a regular Ge-Ge bond with added H and OH near the interface of GeO2 on Ge(001) (1.1 Å into the Ge from interface 1) was studied in HISS (remark: one site in one model; shallow levels aren't counted; a lower structure may be missing), where its stable charge q for E_V ≤ E_F ≤ E_C of Ge equals 0.00 e.